First-principles data

According to PET-OMat-S (machine-learned potential), GeSi₃ (P2/m, no. 10) has a V/N of 21.1 Å3/atom.
According to EAM (force field), CoCu(100) (C2/m, no. 12) (thickness t = 4.1 Å) has a surface energy of 1.71 J/m2.
According to SevenNet-0 (machine-learned potential), Zn3Ga2GeO8 (Cm) has a Debye temperature derived from elastic moduli of 434.9 K.
According to r²SCAN, the Fe_Co defect in Co₂Hf (Fd3̄m, no. 227) (1 in every 16 substituted) (remark: doubtful) has a spin polarization P close to the Fermi level of -28.90 %, a total spin magnetic moment of the cell of 16.5 Bohr magnetons and a largest single-site spin moment (m_max) of 2.299 Bohr magnetons.
According to GGA-PBEsol, C40 VSi2 (P6422) has a near-Fermi-level density of states (DOS, window half-width ≈ 0.2 eV) of 0.584 states/eV per atom.
At the GGA-PBEsol level, Mo₅W₂(0001) (R3̄m, no. 166) (thickness t = 19.0 Å) shows a workfunction of 4.05 eV.
At the PBE+D3 level, the (11-20) surface of Al4P3As (R3m) (5.9 Å film) shows an E_vac − E_CBM of 5.28 eV.
According to MACE-MPA-0 (machine-learned potential), CdMg₃O₆Zn₂ (Cm, no. 8) has a V/N of 10.6 Å3/atom.
At the GGA-PBEsol level, the (001) surface of BaH2 (Pnma) (7.8 Å film) shows an E_vac − E_CBM of 1.16 eV.
At the GGA-PBE level, In₂PSbSr(112̄0) (P6₃mc, no. 186) (thickness t = 8.8 Å) shows an average nearest-neighbour interatomic distance of 2.732 Å, a slab thickness between the outermost nuclei of 7.471 Å and a shortest interatomic distance d_min of 2.526 Å.
According to GGA-PBEsol, C₂GeSi₃ (I4̄m2, no. 119) has a lowest optical phonon frequency at Γ (imaginary shown as negative) of 121.7 cm-1.
At the GGA-PBE level, BrFRb₂ (P4/mbm, no. 127) shows an average high-frequency dielectric constant of 2.398.